Calculated properties

[r2SCAN+rVV10] CsZrF₅ (space group P4/m): volume = 20 Å^3/atom
[r2SCAN+U] BiCrF6 (space group R-3) (remark: the magnetic order is undecided): net magnetic moment μ = 0.4 μB/atom